## ordered Ta0.5Nb0.5OI2 (No. 1)
G0W0 with spin-orbit coupling results
computed band gap: 1.77 eV